* MgZn3S2Se2 (P3m1): PBEsol enthalpy of formation -0.88 eV/atom
* Pt4Si3Ge (Pm): optB88-vdW enthalpy of formation -0.49 eV/atom